B diffusion along the Σ11 (113)[1-10] symmetric tilt grain boundary in bcc Mo by DFT (PBEsol) (remark: the same calculation in r2SCAN missed its lab check) => E(substitutional B) − E(most stable B state there) 1.30 eV, energy difference between interstitial B and the most stable state of B there 0.00 eV
B atom migration along the coincidence-matched Rh(111)/TiN(111) heterointerface with Ti-terminated TiN, 16:13 heterointerface supercell, azimuthal angle 13.9°, misfit strain of -0.4% and -0.4% accommodated in TiN by RPBE (remark: the same calculation in r2SCAN missed its lab check; an idealized interface) => E(substitutional B) − E(most stable B state there) 1.13 eV, energy difference between interstitial B and the most stable state of B there 0.00 eV